1. PdNi (P-6m2), (11-20) surface, 5.3 Å film: DFT-PBEsol avg. NN distance rNN 2.430 Å, slab thickness between the outermost nuclei 4.135 Å, shortest interatomic distance d_min 2.355 Å
2. ordered Ge0.5Si0.5O2 (Cmmm, #65), (100) surface plane, 9.1 Å slab: DFT-PBEsol avg. NN distance rNN 1.769 Å, slab thickness between the outermost nuclei 8.562 Å, shortest interatomic distance d_min 1.692 Å
3. TiCrP (P-62m), (10-10) surface, 5.5 Å film: DFT-PBEsol (remark: doubtful) avg. NN distance rNN 2.367 Å, slab thickness between the outermost nuclei 4.111 Å, shortest interatomic distance d_min 2.247 Å
4. ordered CdS0.25Se0.75 (Cm, #8), (010) surface plane, 6.5 Å slab: DFT-PBE avg. NN distance rNN 2.584 Å, slab thickness between the outermost nuclei 4.713 Å, shortest interatomic distance d_min 2.485 Å
5. NbTiO4 (I-4m2), (100) surface, 5.9 Å film: DFT-PBEsol avg. NN distance rNN 1.898 Å, slab thickness between the outermost nuclei 4.544 Å, shortest interatomic distance d_min 1.792 Å
6. PdNiGe2 (Pmn21, #31), (100) surface plane, 7.1 Å slab: DFT-PBE avg. NN distance rNN 2.396 Å, slab thickness between the outermost nuclei 5.308 Å, shortest interatomic distance d_min 2.318 Å
7. marcasite-type osmium diantimonide, (100) surface plane, 6.0 Å slab: DFT (r2SCAN) avg. NN distance rNN 2.552 Å, slab thickness between the outermost nuclei 5.280 Å, shortest interatomic distance d_min 2.545 Å
8. AuAg3 (P63/mmc), (0001) surface, 7.0 Å film: DFT-PBEsol avg. NN distance rNN 2.862 Å, slab thickness between the outermost nuclei 4.702 Å, shortest interatomic distance d_min 2.852 Å